Computed values

Ir adatom on C-precovered Ir(111) (3.9 C/nm²), 1.03 nm² cell by rev-vdW-DF2 (remark: the search may have missed a lower arrangement of the layer) → shortest bond from adsorbate Ir to surface Ir 2.58 Å